Calculated properties

We ran ωB97X-D3(BJ) on gaseous Si(SiCl3)⁻ (triplet, anion of: (trichlorosilyl)silicon) and found that its Hirshfeld charge of the central Si atom is -0.44 e, its Hirshfeld charge on the trichlorosilyl ligand is -0.56 e, its Hirshfeld spin population on the central Si atom is 1.57 and its Hirshfeld spin population on the trichlorosilyl ligand is 0.43.
When gaseous SiF3(OSiH3) (name: trifluoro(siloxy)silane) is calculated with ωB97X-D3(BJ), the Hirshfeld charge of the central Si atom is 0.66 e, the Hirshfeld charge on each F atom is -0.18 e and the Hirshfeld charge on the siloxo ligand is -0.12 e.
When gaseous Si(NHSiMe3)⁺ (singlet, cation of: (trimethylsilylamido)silicon) is calculated with ωB97X-D3(BJ), the Hirshfeld charge of the central Si atom is 0.63 e and the Hirshfeld charge on the trimethylsilylamido ligand is 0.37 e.
When gaseous Si(SiH3)Cl⁺ (doublet, cation of: chloro(silyl)silicon) is calculated with ωB97X-D3(BJ), the Hirshfeld charge of the central Si atom is 0.55 e, the Hirshfeld group charge q(silyl) is 0.36 e, the Hirshfeld charge of the chlorine atom is 0.09 e, the Hirshfeld spin population on the central Si atom is 0.62, the Hirshfeld spin population (Nα − Nβ) of the SiH₃ moiety is 0.27 and the net Hirshfeld spin population at the Cl site is 0.11.
When gaseous Si(SiCl3)Cl2 (name: dichloro(trichlorosilyl)silicon) is calculated with ωB97X-D3(BJ), the Hirshfeld charge of the central Si atom is 0.19 e, the Hirshfeld charge on the trichlorosilyl ligand is -0.01 e, the Hirshfeld charge per terminal Cl on the central Si atom is -0.09 e, the Hirshfeld spin population on the central Si atom is 0.65, the Hirshfeld spin population on the trichlorosilyl ligand is 0.15 and the Hirshfeld spin population per terminal Cl on the central Si is 0.1.
We ran ωB97X-D3(BJ) on gaseous SiCl2(OSiMe3)⁺ (singlet, cation of: dichloro(trimethylsiloxo)silicon) and found that its Hirshfeld charge of the central Si atom is 0.69 e, its Hirshfeld charge on each Cl atom is 0.09 e and its Hirshfeld charge on the trimethylsiloxo ligand is 0.13 e.
When gaseous Si(SiH3) (name: (silyl)silicon) is calculated with ωB97X-D3(BJ), the Hirshfeld charge of the central Si atom is 0.08 e, the Hirshfeld group charge q(silyl) is -0.08 e, the Hirshfeld spin population on the central Si atom is 0.86 and the Hirshfeld spin population (Nα − Nβ) of the SiH₃ moiety is 0.14.
We ran ωB97X-D3(BJ) on gaseous Si(SiMe3)F3 (name: trifluoro(trimethylsilyl)silane) and found that its Hirshfeld charge of the central Si atom is 0.46 e, its Hirshfeld charge on the trimethylsilyl ligand is 0.13 e and its Hirshfeld charge on each F atom is -0.20 e.
When gaseous SiH2(OSiH3) (name: dihydrido(siloxo)silicon) is calculated with ωB97X-D3(BJ), the Hirshfeld charge of the central Si atom is 0.31 e, the Hirshfeld charge per terminal H on the central Si atom is -0.07 e, the Hirshfeld charge on the siloxo ligand is -0.17 e, the Hirshfeld spin population on the central Si atom is 0.78, the Hirshfeld spin population per terminal H on the central Si is 0.06 and the Hirshfeld spin population on the siloxo ligand is 0.10.
When gaseous SiF2(OSiH3)⁻ (singlet, anion of: difluoro(siloxo)silicon) is calculated with ωB97X-D3(BJ), the Hirshfeld charge of the central Si atom is 0.00 e, the min. signed Hirshfeld charge on one F atom is -0.30 e, the maximum Hirshfeld atomic charge q_max(F) is -0.28 e and the Hirshfeld charge on the siloxo ligand is -0.42 e.
When gaseous Si(SiH3)3 (name: tris(silyl)silicon) is calculated with ωB97X-D3(BJ), the Hirshfeld charge of the central Si atom is 0.00 e, the Hirshfeld charge on each silyl ligand is 0.00 e, the Hirshfeld spin population on the central Si atom is 0.70 and the Hirshfeld spin population on each silyl ligand is 0.10.
We ran ωB97X-D3(BJ) on gaseous Si(SiH3)Cl⁻ (doublet, anion of: chloro(silyl)silicon) and found that its Hirshfeld charge of the central Si atom is -0.34 e, its Hirshfeld group charge q(silyl) is -0.34 e, its Hirshfeld charge of the chlorine atom is -0.33 e, its Hirshfeld spin population on the central Si atom is 0.77, its Hirshfeld spin population (Nα − Nβ) of the SiH₃ moiety is 0.16 and its net Hirshfeld spin population at the Cl site is 0.07.